Simulation summary

When Cs2SnIBrCl2 (I4mm) is calculated with r²SCAN+rVV10, the me* (∥ ab) is 0.25 m0 and the c-axis electron effective mass is 3.3 m0.
We ran r²SCAN on rhombohedral Cr₈Mn₃NiS₁₆ (R3m, No. 160) and found that its me* (∥ ab) is 5.1 m0 and its c-axis electron effective mass is 6.4 m0.
We ran r²SCAN on orthorhombic ZnHgS₂ (Pmc2₁, No. 26) and found that its c-axis electron effective mass is 0.12 m0, its a-axis electron effective mass is 0.13 m0 and its electron effective mass along the b axis is 0.14 m0.
When monoclinic TiCrLaCaO₆ (Pc, No. 7) is calculated with r²SCAN+U, the electron effective mass along the b axis is 0.78 m0, the a-axis electron effective mass is 1.0 m0 and the effective electron mass along c* is 15 m0.
We ran r²SCAN+rVV10 on monoclinic C₈H₁₂O₂ (P2₁/c, No. 14) and found that its electron effective mass in a direction tilted 8 degrees from the a axis is 0.70 m0, its electron effective mass along the b axis is 0.93 m0 and its electron effective mass in a direction tilted 8 degrees from the perpendicular to the ab plane is 1.2 m0.
Experimentally, Ga2O3 (β, C2/m) has an electron mass of 0.28 m_e and an electron mass of 0.28 m_e (single crystal, approximate). When orthorhombic Ga₂O₃ (Pbcn, No. 60) is calculated with r²SCAN, the c-axis electron effective mass is 0.24 m0, the electron effective mass along the b axis is 0.24 m0 and the a-axis electron effective mass is 0.25 m0.
When tetragonal PaCaO₂N (I4/mcm, No. 140) is calculated with r²SCAN, the me* (∥ ab) is 2.6 m0 and the c-axis electron effective mass is 9.3 m0.
When KBa2LaS4 (P2/m) is calculated with r²SCAN+rVV10, the effective electron mass m*e (∥ [101]) is 0.37 m0, the electron effective mass along the b axis is 0.37 m0 and the effective electron mass m*e (∥ [101̄]) is 2.9 m0.
When tetragonal AlZnBS₄ (I4̄, No. 82) is calculated with r²SCAN, the me* (∥ ab) is 0.52 m0 and the c-axis electron effective mass is 0.51 m0.
We ran r²SCAN+rVV10 on rhombohedral Sn₃PbBr₈ (R3̄m, No. 166) and found that its me* (∥ ab) is 0.34 m0 and its c-axis electron effective mass is 2.5 m0.
We ran r²SCAN+rVV10 on monoclinic BiErCl₆ (C2, No. 5) and found that its electron effective mass along the b axis is 3.8 m0, its a-axis electron effective mass is 4.4 m0 and its effective electron mass along c* is 16 m0.
When Sr2FeTeO6 (P-1) is calculated with r²SCAN+U, the electron effective mass in a direction tilted 12 degrees from the a axis is 0.40 m0, the effective mass of electrons at an angle of 22° to [011̄] is 0.45 m0 and the electron effective mass in a direction tilted 17 degrees from the perpendicular to the ab plane is 0.47 m0.
We ran r²SCAN+rVV10 on α-MoHg₂O₄ and found that its electron effective mass in a direction tilted 23 degrees from the perpendicular to the ab plane is 0.26 m0, its electron effective mass along the b axis is 1.5 m0 and its effective electron mass m*e (∥ [101̄]) is 3.5 m0.
When AuCl (I41/amd) is calculated with r²SCAN+rVV10, the me* (∥ ab) is 0.20 m0 and the c-axis electron effective mass is 0.18 m0.
When orthorhombic PdCdRbF₆ (Imma, No. 74) is calculated with r²SCAN, the c-axis electron effective mass is 1.2 m0 and the a-axis electron effective mass is 2.4 m0.
We ran r²SCAN+U+rVV10 on triclinic C₁₂H₁₈Co₃N₄O₁₈ (P1̄, No. 2) and found that its effective mass of electrons at an angle of 9° to [111] is 4.2 m0 and its effective mass of electrons at an angle of 9° to [11̄1̄] is 9.8 m0.
When trigonal TiAgCsF₆ (P312, No. 149) is calculated with r²SCAN, the me* (∥ ab) is 18 m0.
We ran r²SCAN+rVV10 on orthorhombic ZnSr₂As₂ (Ibam, No. 72) and found that its electron effective mass along the b axis is 0.35 m0, its c-axis electron effective mass is 0.92 m0 and its a-axis electron effective mass is 1.2 m0.
We ran r²SCAN on monoclinic IrCu₂Li₂O₆ (C2/m, No. 12) and found that its electron effective mass in a direction tilted 9 degrees from the a axis is 2.4 m0, its electron effective mass in a direction tilted 9 degrees from the perpendicular to the ab plane is 5.0 m0 and its electron effective mass along the b axis is 5.3 m0.
We ran r²SCAN+U on monoclinic Co₄MgO₈ (C2, No. 5) and found that its effective mass of electrons at an angle of 2° to the normal of the (100) plane is 1.4 m0, its me* at 2° from c is 2.1 m0 and its electron effective mass along the b axis is 2.5 m0.
When monoclinic HgRbCsBr₄ (P2₁/m, No. 11) is calculated with r²SCAN+rVV10, the electron effective mass along the b axis is 0.40 m0, the me* at 9° from c is 0.55 m0 and the effective mass of electrons at an angle of 9° to the normal of the (100) plane is 0.73 m0.
We ran r²SCAN+rVV10 on CuSe4S2Br2 (P-1) and found that its effective mass of electrons at an angle of 19° to [101̄] is 2.8 m0, its effective mass of electrons at an angle of 12° to [11̄0] is 4.6 m0 and its electron effective mass in a direction tilted 27 degrees from the a axis is 19 m0.
We ran r²SCAN on YGeF7 (P21/c) and found that its effective electron mass along c* is 0.75 m0, its electron effective mass along the b axis is 0.90 m0 and its a-axis electron effective mass is 0.98 m0.
We ran r²SCAN+rVV10 on Y2S2BrCl (Pmm2) and found that its a-axis electron effective mass is 0.65 m0, its c-axis electron effective mass is 0.99 m0 and its electron effective mass along the b axis is 1.8 m0.
When orthorhombic AgLaSrTeSe₂ (Cmcm, No. 63) is calculated with r²SCAN+rVV10, the a-axis electron effective mass is 0.49 m0, the c-axis electron effective mass is 1.3 m0 and the electron effective mass along the b axis is 2.3 m0.
We ran r²SCAN+rVV10 on LaPrO2Br2 (P4mm) and found that its me* (∥ ab) is 0.58 m0 and its c-axis electron effective mass is 1.4 m0.
We ran r²SCAN on triclinic TiHf₃Sr₄O₁₂ (P1̄, No. 2) and found that its a-axis electron effective mass is 0.60 m0 and its electron effective mass along the b axis is 0.65 m0.
When orthorhombic CrBa₂F₆ (Cmce, No. 64) is calculated with r²SCAN+U, the electron effective mass along the b axis is 6.6 m0, the c-axis electron effective mass is 7.4 m0 and the a-axis electron effective mass is 12 m0.
We ran r²SCAN+U on trigonal Ti₄Mg₂O₉ (P3̄c1, No. 165) and found that its me* (∥ ab) is 16 m0 and its c-axis electron effective mass is 2.7 m0.
When monoclinic InCsSb (C2/m, No. 12) is calculated with r²SCAN+rVV10, the electron effective mass along the b axis is 0.14 m0, the effective mass of electrons at an angle of 6° to the normal of the (100) plane is 0.20 m0 and the me* at 6° from c is 0.42 m0.
We ran r²SCAN+U on monoclinic Ta₂CrO₆ (C2/m, No. 12) and found that its a-axis electron effective mass is 2.6 m0, its electron effective mass along the b axis is 4.1 m0 and its effective electron mass along c* is 12 m0.
When monoclinic AcCeN₂I (P2₁/m, No. 11) is calculated with r²SCAN+rVV10, the a-axis electron effective mass is 7.8 m0, the electron effective mass along the b axis is 11 m0 and the effective electron mass along c* is 12 m0.